Computed values

strontium copper iron oxide Sr2CuFeO6 [P4/mmm, No. 123] by DFT-r2SCAN -> magnetization M 0.00 μ_B/atom
calcium chromium carbide CaCr4C4 [I4/m, No. 87] by r2SCAN+rVV10 -> magnetization M 0.32 μ_B/atom
In2CuAsS2 [I-4m2, No. 119] by DFT-r2SCAN -> magnetization M 0.00 μ_B/atom
Au2Sn3 [P63/mmc] by r2SCAN+rVV10 -> magnetization M 0.00 μ_B/atom